[r²SCAN ΔSCF on r²SCAN+rVV10 geometries] bare hexagonal La2O3(0001), O atom (in C2H3O2; bonded to C, and to 2 La of the surface; one of 2 alike) of reacted acetic acid (split into C2H3O2 (on La) and H (on O)), coverage 0.83 per nm² (remark: its lab check passed, but had no case like this; the substrate's O line converged slowly; other products may be lower; a little less sure, as it converged slowly): O 1s chemical shift referenced to the substrate's own O 1s line = 3.17 eV, core-hole screening contribution to the O 1s BE shift relative to the substrate signal = 1.42 eV
[rev-vdW-DF2//r²SCAN+rVV10] amorphous HfO2 with 6.7×10¹⁴ OH/cm², reaction MeSO3H → O3SMe* + H* (by O-H scission; MeSO3H = methanesulfonic acid), slab cell with a surface area of 1.19 nm² (remark: not checked against measurements; one patch of a glass that a learned potential made): reaction energy with the products still adsorbed, referenced to the separated reactants = -1.83 eV